With transition-state theory on optB88-vdW//r2SCAN+rVV10, we obtain for the reaction [C6H6N]* + MoOF4 → F* + [C6H6N]MoOF3 at a full inhibitor layer of aniline (bound by aniline + OH* → C6H6N* + H2O; 4.5 per nm²) on amorphous Al₂O₃ with 7.2 OH/nm² (1.11 nm² cell, gas at 10 Pa) (remark: not checked against measurements; from a constrained structure, not a true saddle; in the adsorbed product the ligand only bridges to the surface; one patch of a glass that a learned potential made; the slab has a lower form; the top may be a constrained point on the way into the layer; with estimated vibrations) a log10 of the reverse rate constant in s⁻¹ (400 °C) of 6.9.

Calculations on an (110)-oriented 180° domain boundary in polar orthorhombic Hf₀.₇₅Zr₀.₂₅O₂, space group Pca2_1 (with the tetragonal pattern kept and the polar layers shifted by half a cell, cations ordered with one Zr in each 12-atom cell) with r2SCAN+rVV10 yield a mean bond length of Hf (inside a domain) of 2.144 Å, a mean bond length of Zr (inside a domain) of 2.159 Å, a mean bond length of Zr (at the wall) of 2.197 Å, a mean bond length of Hf (at the wall) of 2.158 Å, a mean bond length of Hf (at the moving wall's transition state) of 2.161 Å and a mean bond length of Zr (at the moving wall's transition state) of 2.182 Å.

With LAK on r2SCAN geometries, we obtain for an O atom (bonded to 2 In and 1 Ga; 2.72 Å from the defect) at interstitial H (charge -1; as H on metal; nearest metals In at 1.8 Å, Ga at 2.1 Å, Ga at 3.1 Å, Ga at 3.4 Å and Ga at 3.7 Å) in amorphous In-Ga oxide (In:Ga = 1:2) (remark: such values missed their lab check; a learned potential made the glass; usually not the lowest form at this charge) a quadrupole coupling C_Q of ¹⁷O of 6.42 MHz.

With r2SCAN on r2SCAN+rVV10 geometries, we obtain for a surface Si atom (bonded to 3 Si, and to O of the adsorbate; level with the adsorbate-free surface's top heavy atom) beside reacted acetone (turned into C3H7O (with H from the slab, on Si)) on H/Si(100)-(2×1) (1 ML, one H per dimer atom) (coverage 0.85 per nm²) (remark: other products may be lower) a Bader charge of Si (ground state) of 0.88 e and a Bader charge of Si (with the core hole, counting its charge) of -0.22 e.

Calculations on intact adsorbed thiophene on bare CoSi2(111), ending in a Si-Co-Si trilayer (coverage 0.91 per nm²) with r2SCAN on r2SCAN+rVV10 geometries yield a work function with the adsorbate of 4.34 eV.

Calculations on the Al_Si substitutional defect at the (103) symmetric [010]-tilt grain boundary in C11b WSi₂ (one solute atom per 1.00 nm²) with PBEsol (remark: not checked against measurements) yield a Rice-Wang change in the work of separation per solute atom (negative if embrittling) (solute at its most stable site on either fracture surface) of 0.35 eV.

Calculations on a Zn atom (bonded to 4 O; 3.19 Å from the defect) at an O vacancy holding one H (charge +1; as H on metal; the missing O was bonded to 1 In, 1 Ga and 1 Zn; nearest metals Zn at 1.9 Å, In at 2.1 Å, Ga at 2.7 Å, Zn at 3.4 Å and Zn at 3.4 Å) in low-density a-InGaZnO₄ model with ρ = 5.53 g·cm⁻³ with HSE06 on r2SCAN geometries (remark: such values missed their lab check; a learned potential made the glass; includes a lasting rearrangement of the glass; the sign means little, as η is near 1) yield a quadrupole coupling C_Q of ⁶⁷Zn of -28.9 MHz.

With RPBE//rev-vdW-DF2, we obtain for CH₃CH₂CH₂CH/Mo(110) (remark: the same calculation in rev-vdW-DF2 missed its lab check) a formation energy (against CH4(g) and H2(g)) of 3.20 eV.

Calculations on a single-layer MoS₂ sheet with 0.7 sulfur atoms removed per square nanometer and 2 O put in place of each (1.40 nm² cell) with HSE06//r2SCAN+rVV10 yield a shift of the vacuum level from the unmodified surface (against the potential deep in the slab) of 0.38 eV.

With HSE06, we obtain for interstitial O next to interstitial O in β-Si3N4 (space group P63/m) (charge -1, spin 1/2, about C1 symmetry, nucleus: Si with 4 N at 1.72 to 1.75 Å, 2.65 Å from the atom with the most spin) (remark: the isotropic part lacks core polarization) a principal ²⁹Si hyperfine value (smallest in size) of -49.3 MHz, a principal ²⁹Si hyperfine value (middle in size) of -50.0 MHz and a principal ²⁹Si hyperfine value (largest in size) of -64.0 MHz.

With HSE06 on r2SCAN+rVV10 geometries, we obtain for HfO₂ (polar orthorhombic, No. 29) doped with Y and Ta on 6.25% and 6.25% of the cation sites respectively (stress-free, one quasi-random Hf28Y2Ta2O64 cell, uniform polarization reversal through the tetragonal structure) a calculated band gap (at the transition state) of 5.5 eV.

With r²SCAN, we obtain for N interstitial at the coincidence-site-lattice interface between NiAl(110) and Si-terminated 3C-SiC(111) (one solute atom per 1.16 nm², matched at 10:14 surface cells, rotated by 10.9°, SiC strained by 1.4% and -0.6%) (remark: this method missed its lab check; an idealized interface, with no sites tried inside the SiC) a Rice-Wang change in the work of separation per solute atom (negative if embrittling) (solute on the NiAl fracture surface) of 1.17 eV and a change in the work of separation per area (solute on the NiAl fracture surface) of 0.16 J/m².

Calculations on polar orthorhombic (Pca21) ZrO₂ with Ta on 3.12% of the cation sites and N on 1.56% of the anion sites (stress-free, one quasi-random Zr31TaO63N cell, single domain, axis 1 the long one and 3 along the polarization as counted from fluorite) with PBEsol (remark: not checked against measurements) yield an elastic constant C11 of 366 GPa, an elastic constant C22 of 378 GPa, an elastic constant C33 of 369 GPa, an elastic constant C23 of 127 GPa, an elastic constant C13 of 112 GPa and an elastic constant C12 of 144 GPa.

Calculations on gaseous Ir(acac)3 (name: tris(acetylacetonato)iridium) with binary-encounter-Bethe (BEB) theory on Hartree-Fock orbitals with an ωB97M-V threshold (remark: not checked against measurements; Hartree-Fock's electronic state may differ from DFT's) yield an electron-impact ionization rate coefficient (Maxwellian electrons, kT = 2 eV) of 2.1e-15 m³/s, an electron-impact ionization rate coefficient (Maxwellian electrons, kT = 3 eV) of 1.2e-14 m³/s, an electron-impact ionization rate coefficient (Maxwellian electrons, kT = 5 eV) of 6.3e-14 m³/s and an electron-impact ionization rate coefficient (Maxwellian electrons, kT = 10 eV) of 3.2e-13 m³/s.

With ωB97M-V//r2SCAN+rVV10 with a CCSD(T) cluster correction, we obtain for the etch step (*Ge)2GeCl2 + Cl2(g) → (*Ge)GeCl3 + *GeCl (Cl2 breaking the Ge-Ge back bond; once the site has reacted with 1 Cl2) on Si₀.₅Ge₀.₅(100) 2×1 with a single Cl bonded to each dimer atom (at a site where one Ge atom starts bonded to Cl at 2.14, Cl at 2.25, Ge at 2.43, Ge at 2.53 Å, 1.22 nm² cell) (remark: r2SCAN+rVV10 missed its lab check on barriers; a lower path may exist; includes the strain of a crowded layer; one random arrangement of the alloy) an activation barrier (from the adsorbed state) of 0.48 eV, a transition-state energy (relative to the separated reactants) of 0.30 eV, a reverse barrier of 2.59 eV and an overall barrier (largest rise from any state to a later one) of 0.48 eV.

With ωB97M-V//r2SCAN+rVV10, we obtain for the reaction O-H* + Hf(NEt2)4 → O-Hf(NEt2)3* + HNEt2 (first ligand exchange) on hydroxylated α-cristobalite SiO₂(101) with 4.9 single silanols per nm² (1.63 nm² cell) (remark: not checked against measurements) an adsorption energy before reaction (negative if bound) of -1.24 eV, a reaction energy (from the separated reactants to the separated products, at the best site found) of -2.21 eV and a reaction energy (from the separated reactants to the adsorbed products, before desorption) of -2.47 eV.

With harmonic transition-state theory on optB88-vdW//rev-vdW-DF2, we obtain for the reaction Ni(CH3CH(CH2)CH3)(tmeda)Cl* → Ni(CH3C(CH2)CH3)(tmeda)Cl* + H* on Al/Ni-terminated NiAl(110) (tmeda: tetramethylethylenediamine) (remark: the same calculation in rev-vdW-DF2 missed its lab check on barriers) a log10 of the forward rate constant in s⁻¹ (200 °C) of 1.2, a log10 of the forward rate constant in s⁻¹ (300 °C) of 3.3, a log10 of the forward rate constant in s⁻¹ (400 °C) of 4.9 and a log10 of the backward rate constant in s⁻¹ (300 °C, per site at unit coverages) of 3.6.

With scalar-relativistic LDA, we obtain for an isolated pair of neutral As and Nb atoms (lowest electronic state found, relative to the separate atoms) (remark: not checked against measurements) an interaction energy (0.3 Å apart) of 8549.8 eV, an interaction energy (0.35 Å apart) of 5750.4 eV, an interaction energy (0.4 Å apart) of 3975.5 eV, an interaction energy (0.45 Å apart) of 2860.2 eV, an interaction energy (0.5 Å apart) of 2112.2 eV and an interaction energy (0.6 Å apart) of 1115.6 eV.

With harmonic transition-state theory on rev-vdW-DF2, we obtain for the reaction CH2NH* → CHNH* + H* on Si-terminated tetragonal MoSi2(112) (remark: this method missed its lab check on barriers) a log10 of the forward rate constant in s⁻¹ (200 °C) of 2.3, a log10 of the forward rate constant in s⁻¹ (300 °C) of 4.1, a log10 of the forward rate constant in s⁻¹ (400 °C) of 5.5, a log10 of the backward rate constant in s⁻¹ (300 °C, per site at unit coverages) of 5.9 and a log10 of the reaction probability per collision from the gas (300 °C) of 0.0.

Calculations on the gas-phase dissociative electron attachment e⁻ + Mg(vinyl)Cl → Mg(vinyl)⁻ + Cl with ωB97M-V//ωB97X-D3(BJ) (remark: not checked against measurements) yield a thermochemical threshold energy at 0 K of 3.95 eV.

With r2SCAN+rVV10, we obtain for V,N-codoped t-HfO₂ (P42/nmc) with 6.25% V on the cation sublattice and 3.12% N on the anion sublattice (stress-free, one quasi-random Hf30V2O62N2 cell) a mean Bader charge of V of 2.22 e, a mean Bader charge of Hf of 2.73 e, a mean Bader charge of O of -1.35 e and a mean Bader charge of N of -1.35 e.

With optB88-vdW//r2SCAN+rVV10, we obtain for the reaction O-H* + SiMe3(NMe2) → O-SiMe3* + HNMe2 (SiMe3(NMe2) = (dimethylamino)trimethylsilane) on a-Si₂N₂O (NH₂: 1.7 nm⁻², OH: 3.4 nm⁻², NH: 3.4 nm⁻²) (1.18 nm² cell) (remark: r2SCAN+rVV10 missed its lab check on barriers; its edge-sharing tetrahedra may be unusually reactive; one patch of a glass that a learned potential made; the slab has a lower form) an activation barrier (from the adsorbed state) of 0.47 eV and a transition-state energy (relative to the separated reactants) of -0.47 eV.

With ωB97M-V//ωB97X-D3(BJ), we obtain for the dissociative attachment of a free electron to MoSF₄ (gas phase, products MoSF₃⁻ and F) (remark: not checked against measurements) a thermochemical threshold energy at 0 K of 1.59 eV.

Calculations on the reaction HBr* → Br* + H* on Si-terminated C54-TiSi2(111) precovered with 18.4 Si per nm² (1.36 nm² cell) with harmonic transition-state theory on r2SCAN+rVV10//rev-vdW-DF2 (remark: the same calculation in rev-vdW-DF2 missed its lab check on clean surfaces' barriers; the surface itself rearranges; the layer rearranges into a lower form than its reference; the layer is metastable; a lower path, on which other bonds change too, may exist) yield a log10 of the reaction probability per collision from the gas (300 °C) of 0.0.

With B2GP-PLYP-D3(BJ)//ωB97X-D3(BJ), we obtain for the gas-phase dissociative ionization e⁻ + Mo(NtBu)2F2 → Mo(NtBu)F2 + NtBu⁺ (rearranged) + 2 e⁻ (remark: not checked against measurements; the double hybrid and the other functionals disagree) a thermochemical threshold energy at 0 K of 11.19 eV.

With RPBE on rescaled r2SCAN geometries, we obtain for a free-standing 0.43 nm thick (100) film of Mo2N (space group I41/amd) (2 atomic layers) a density of states at the Fermi level of 1.03 states/(eV atom).

With optB88-vdW on rev-vdW-DF2 geometries, we obtain for an ordered monolayer of the sulfonic acid C4H10O3S (R-SO3H → RSO3* + ½ H2, R = butyl) on adsorbate-free Co(0001) surface (remark: not checked against measurements; a small difference, which magnifies errors) a reaction energy per added molecule (on going from 3.17 to 3.81 per nm², negative if favourable) of -1.6 eV and a reaction energy per added molecule (on going from 3.81 to 4.76 per nm², negative if favourable) of -2.3 eV.

With r2SCAN+rVV10, we obtain for lead-doped ZrO₂ in the polar Pca2_1 phase, Pb on 9.38% of cation sites with compensating V_O on 4.69% of O sites (stress-free, one quasi-random Zr29Pb3O61 cell) (remark: not checked against measurements) a Hill bulk modulus of 160 GPa and a Hill shear modulus of 85 GPa.

With ωB97M-V//ωB97X-D3(BJ), we obtain for the gas-phase dissociative electron attachment e⁻ + Ru(OAc) → Ru + OAc⁻ (remark: not checked against measurements; an atom's spin-orbit lowering may be too small) a thermochemical threshold energy at 0 K of 0.69 eV.

With r2SCAN+rVV10, we obtain for one Rh atom on free-standing graphene with a 21.8° tilt boundary of pentagons and heptagons (where it lands) (remark: this method missed its lab check) a distance from the sheet's mid-plane of 1.81 Å.

With r2SCAN+rVV10, we obtain for an N atom (in C2H6N; bonded to 2 C, and to 2 Ru of the surface; one of 2 alike) of the adsorbed product of the step Ti(NMe2)3* → Ti(NMe2)2* + NMe2* (earlier: Ti(NMe2)4 dissociates at its bond to NMe2) on bare Ru(0001) (coverage 0.99 per nm²) (remark: the product may have lower forms) a bond length N-C of 1.46 Å, a shortest bond length N-Ru (to the surface) of 2.12 Å, a longest bond length N-Ru (to the surface) of 2.15 Å and a height above the adsorbate-free surface's top heavy atom of 1.8 Å.

With r2SCAN-D4//ωB97X-D3(BJ), we obtain for the gas-phase dissociative electron attachment e⁻ + AlMe(OiPr) → AlMe + OiPr⁻ (remark: not checked against measurements) a thermochemical threshold energy at 0 K of 1.89 eV.